{"formula": "AuPtW (100) surface", "sg": "P4/nmm, tetragonal", "case": "6.9 Å film", "xc": "PBEsol", "density of states within about 0.2 eV of the Fermi level [states/eV per atom]": 0.695}